{"formula": "gaseous GaCl2Br", "case": "name: bromodichlorogallium", "xc": "PBE0-D3(BJ)//ωB97X-D3(BJ)", "vertical IP [eV]": 11.02}
{"formula": "gaseous CCl3I", "case": "name: trichloroiodomethane", "xc": "ωB97M-V//ωB97X-D3(BJ)", "vertical IP [eV]": 9.82}